With evGW0@PBEsol, we obtain for Tl2HfBr2I4 (C2/m) a calculated smallest direct gap of 3.671 eV.
Calculations on Rb6OTe2 (P-3m1) (on the lattice of Cs6OTe2) with HSE06 yield a calculated smallest direct gap of 2.095 eV.